With PBEsol, we obtain for GeSn2N4 (No. 11) a mean electron mass of 0.13 electron masses.